Simulation summary

rhombohedral Rh5Mg in No. 155, +2.4% biaxial strain parallel to (0001) by PBEsol → lowest zone-centre optic mode frequency (negative when imaginary) 90.00 1/cm